orthorhombic Sc4In2AlGaN8 [Fmm2, no. 42] by r²SCAN => energy of mixing ΔE_mix (reference states: Sc2InAlN4 and Sc2InGaN4, both in space group Pmm2) -1.671 meV atom⁻¹